First-principles data

crystal; case; theory; remark; film thickness from the topmost atom of the uncoated substrate to the topmost atom of the monolayer, ignoring hydrogen [angstrom]
unfunctionalized ZrN(100); ordered monolayer of the thiol C4H10S (R-SH → RS* + ½ H2, R = butyl), 3.82 molecules per nm², 2 per cell; rev-vdW-DF2; this kind of calculation missed its lab check; 5.3
unfunctionalized RuAl(110); ordered monolayer of the phosphonic acid C12H11O3P (R-PO(OH)2 → RPO3H* + ½ H2, R = biphenyl-4-yl), 3.19 molecules per nm², 2 per cell; rev-vdW-DF2; "this kind of calculation missed its lab check; r2SCAN+rVV10's magnetism here may be an artefact"; 9.4
bare Pt(111) substrate; ordered monolayer of the amine C8H19N (R-NH2 → RNH2*, R = octyl), 3.75 molecules per nm², 1 per cell; rev-vdW-DF2; this kind of calculation missed its lab check; 8.7
bare Ir(111); ordered monolayer of the thiol C10H5F17S (R-SH → RS* + ½ H2, R = 1H,1H,2H,2H-perfluorodecyl), 3.14 molecules per nm², 2 per cell; rev-vdW-DF2; this kind of calculation missed its lab check; 13.1
bare Rh(111); ordered monolayer of the thiol C6H6S (R-SH → RS* + ½ H2, R = phenyl), 3.22 molecules per nm², 1 per cell; rev-vdW-DF2; this kind of calculation missed its lab check; 4.0
bare Co(0001); ordered monolayer of the thiol C6H5F9S (R-SH → RS* + ½ H2, R = 1H,1H,2H,2H-perfluorohexyl), 2.72 molecules per nm², 1 per cell; rev-vdW-DF2; this kind of calculation missed its lab check; 8.5
bare Cu(110) substrate; ordered monolayer of the phosphonic acid C12H27O3P (R-PO(OH)2 → RPO3H* + ½ H2, R = dodecyl), 4.46 molecules per nm², 2 per cell; rev-vdW-DF2; this kind of calculation missed its lab check; 14.4
uncoated beta-Ga2O3(010); ordered monolayer of the thiol C10H5F17S (R-SH → RS* + H*, R = 1H,1H,2H,2H-perfluorodecyl, H* on a surface anion), 2.91 molecules per nm², 2 per cell; rev-vdW-DF2; this kind of calculation missed its lab check; 12.1
bare α-Al2O3(1-102); ordered monolayer of the amine C10H6F17N (R-NH2 → RNH2*, R = 1H,1H,2H,2H-perfluorodecyl), 2.05 molecules per nm², 1 per cell; rev-vdW-DF2; this kind of calculation missed its lab check; 9.4
unfunctionalized AlN(10-10); ordered monolayer of the carboxylic acid C9H18O2 (R-COOH → RCOO* + H*, R = octyl, H* on a surface anion), 4.32 molecules per nm², 2 per cell; rev-vdW-DF2; this kind of calculation missed its lab check; 11.0
bare tetragonal SrTiO3(001), SrO-ended; ordered monolayer of the carboxylic acid C19H38O2 (R-COOH → RCOO* + H*, R = octadecyl, H* on a surface anion), 3.3 molecules per nm², 1 per cell; rev-vdW-DF2; this kind of calculation missed its lab check; 15.5